Crystal  Functional  Remark  log Keq at 25 °C
complexation of aqueous [RuO(OH)4] by HF to form [RuO2F(OH)(H2O)] with loss of H2O  ωB97M-V/C-PCM//B3LYP-D4 with no outer waters  not checked against measurements, and ωB97M-V/SMD's mean absolute error on binding constants is 8.1 log units  -3.4
reaction [WO(OH)3(H2O)2] + Cl⁻ + H⁺ ⇌ [WOCl(OH)2(H2O)2] + H2O in aqueous solution  PBE0-D3(BJ)/SMD//B3LYP-D4 with no outer waters and a literature proton hydration energy  not checked against measurements, and ωB97M-V/SMD's mean absolute error on binding constants is 8.1 log units  11.4